First-principles data

With DFT (r2SCAN), we obtain for tetragonal SiO<sub>2</sub> (P4<sub>2</sub>/mnm) (rutile-type structure, in tension along [110], other stresses relaxed) a transverse strain ε<sub>⊥</sub> orthogonal to [001] and the load under an applied tensile strain of 1% of 0.1 % and a transverse strain ε<sub>⊥</sub> orthogonal to [001] and the load under an applied tensile strain of 2.5% of 0.2 %.